Simulation summary

| Crystal | Space group | Case | Theory | Remark | Result |
|---|---|---|---|---|---|
| ZnK3F6 | P-1, #2 | -1.5% biaxial strain in the (001) plane | r²SCAN+D3(BJ) | doubtful: a missing or small moment may come from starting with too little spin, or none | average DOS within approximately ±0.2 eV of the Fermi level 0.997 states/eV per atom |
| NiMo$_2$Ti$_3$ | #123 | - | HSE | - | average DOS within approximately ±0.2 eV of the Fermi level 0.872 states/eV per atom |
| VScB$_4$ | #191 | - | OFR2 | - | average DOS within approximately ±0.2 eV of the Fermi level 0.201 states/eV per atom |
| TiHfSi | #129 | - | r²SCAN | - | average DOS within approximately ±0.2 eV of the Fermi level 0.778 states/eV per atom; Drude plasma energy ħω_p averaged over directions 3.934 eV; basal-plane Drude plasma energy ħω_p 4.337 eV; unscreened plasma frequency along c 2.970 eV; direction-averaged ρλ 11.93 10⁻¹⁶ Ω m²; bulk resistivity × MFP, basal plane 9.725 10⁻¹⁶ Ω m² |